Calculated properties

* orthorhombic YFeO$_{3}$ (100)/rhombohedral ZnTiO$_{3}$ (10$\bar{1}$4) heterojunction: r2SCAN+rVV10 with HSE06 band edges VBM of YFeO$_{3}$ relative to ZnTiO$_{3}$ 0.77 eV, CBM of YFeO$_{3}$ relative to ZnTiO$_{3}$ -0.36 eV
* bcc W (110)/SnSe (100) [Pnma] interface: r2SCAN+rVV10 (remark: this method failed a lab check: work of separation) work of separation 2.17 J m-2
* PtGa2 on 3C-SiC(110): r2SCAN with HSE06 band edges (remark: this method failed its lab check) E$_{c}$ − E$_{F}$ at the interface 0.84 eV, E$_{F}$ − E$_{v}$ at the interface 1.38 eV
* tetragonal CuGaTe$_{2}$ (110)/tetragonal CuInSe$_{2}$ (110) heterojunction: r2SCAN+rVV10 with dielectric-dependent hybrid r2SCAN band edges (remark: this method missed its lab check) CBM of CuGaTe$_{2}$ relative to CuInSe$_{2}$ 0.93 eV
* B2 ErMg (100)/rock-salt MgO (100) interface: r2SCAN+rVV10 (remark: this method failed a lab check: work of separation) work of separation 0.75 J m-2
* 1L WSSe (S side down)/Pt (111): r2SCAN+rVV10 ideal work of separation (unrelaxed) 1.045 J m-2, sheet-to-surface distance 2.386 angstrom, WF of the contact 5.807 eV, E$_{vac}$(with sheet) − E$_{vac}$(without sheet) -1.627 eV
* film of Tl (0001) on CeO$_{2}$ (111): r2SCAN+rVV10 (remark: this method failed a lab check: a work of adhesion's change between two substrates) work of separation 0.73 J m-2, W$_{ad}$ (capped at 2γ_metal) 0.73 J m-2, contact angle θ 57 °
* antiperovskite Ti$_{3}$AlN (100)/cubic ZrRh$_{3}$ (100) interface: r2SCAN+rVV10 work of separation 6.38 J m-2, shortest interatomic distance across the interface 2.55 angstrom, junction contact potential -0.43 eV
* crystalline Cr$_{3}$Hf deposited on a-Al$_{2}$O$_{3}$: DFT-r2SCAN (remark: a learned potential made the glass; this method failed its lab check) metal gate effective work function 3.630 eV
* Ru(Mn) alloy at 600 K: DFT-r2SCAN grain boundary segregation free energy -0.323 eV, segregation energy at the most favorable site -0.356 eV, lattice volume expansion per solute atom -0.352 Å^3
* Ta$_{3}$In deposited on a-Al$_{2}$O$_{3}$: r2SCAN with HSE06 band edges (remark: a learned potential made the glass; doubtful) E$_{F}$ − E$_{v}$ at the interface 4.27 eV
* O_N at the Al$_{0.25}$Ga$_{0.75}$N/GaN(0001) interface, 0.95×10¹⁴ cm⁻²: DFT-r2SCAN dopant energy at the interface relative to that in bulk GaN 0.05 eV, dopant energy at the interface relative to that in bulk Al$_{0.25}$Ga$_{0.75}$N 0.02 eV